Computed values

Q: What does r2SCAN+U give for ScTi3O6 [C2/m]?
A: The density is 4.08 g/cm^3 and the energy relative to competing phases is 27 meV per atom.

Q: What does DFT-r2SCAN give for MgCo [Fd-3m]?
A: The magnetization M is 0.79 μ_B/atom.